Computed values

crystal, symmetry, case, method, remark, energy of substitution [eV]
AlB2, P6/mmm, "Sn substituting for Al, 1 in 8", SevenNet-0 (machine-learned potential), doubtful: it relaxed to a cell whose proportions differ from the given one's by over 8%, 2.76